Computed values

According to PBEsol, NbWV2O8 (space group Cmm2) (-1.2% biaxial strain in the (100) plane) has a lattice constant a of 6.658 Å, a lattice constant b of 6.609 Å, a lattice constant c of 5.649 Å, a density of 6.768 g/cm³, a mean distance to the nearest neighbour of 1.926 Å and a shortest distance from V to its first shell of neighbours of 1.867 Å.

According to PBE, a 2D form of PdV2S4Se2 has a work function of 5.6 eV.

At the PBEsol level, rock-salt CsCl (space group Fm-3m) (at 1.5 GPa) shows a static dielectric constant of 5. When CsCl (Pm-3m) at ambient pressure is measured, the static permittivity is 7.2 (table mostly at 300 K).

According to PET-OMat-S (machine-learned potential), InAlO3 (space group R3c) (-2% biaxial strain in the (0001) plane) has an energy relative to the unstrained cell of 11.68 meV/atom and a mean in-plane stress, positive in tension of -9.142 GPa.

According to PBE, Co3Fe (space group Pm-3m) has a magnetic moment of 1.9 μB per atom.

At the rSCAN level, rock-salt NaF shows a calculated smallest direct gap of 7.277 eV. Measurements on it find a band gap of 11.5 eV.

At the BLYP level, ordered AlP0.75As0.25 (space group R3m) shows a volume of 23 Å³ per atom.

According to PW91, Cu7In3 (space group C2) (-1% uniaxial strain along [010]) has a density of states within about 0.2 eV of the Fermi level of 0.264 states/eV per atom.